Calculated properties

GW (G0W0 from PBEsol) predicts that β-gallium(III) nitride (+3% biaxial strain in the (110) plane) has a computed E<sub>g</sub> of 2.29 eV. Experimentally, unstrained GaN (cubic, F-43m) has a band gap of 3.3 eV.

DFT-PBEsol gives NbTaSc<sub>2</sub>O<sub>8</sub> (P2) (-1.2% uniaxial strain along [100]) an E<sub>strain</sub> of 0.880 meV per atom and a uniaxial tensile stress (negative in compression) of -1.801 GPa.

rev-vdW-DF2 gives boron phosphide (P6<sub>3</sub>/mmc) (at 3 GPa) a G<sub>VRH</sub> of 56.43 GPa, an E<sub>Hill</sub> of 140.8 GPa, a C11 of 442.7 GPa, a C12 of 139.8 GPa, a C13 of 2.93 GPa and a C33 of 57.40 GPa. When BP (F-43m) at ambient pressure is measured, the shear modulus is 136 GPa and the Young's modulus is 324 GPa.

DFT-PBEsol predicts that VMgPBr (Pmm2) has an a-axis length of 3.979 Å, a lattice parameter b of 4.325 Å, a length of lattice vector c of 5.641 Å, a crystal density of 3.184 g/cc and an average nearest-neighbor distance of 2.424 Å.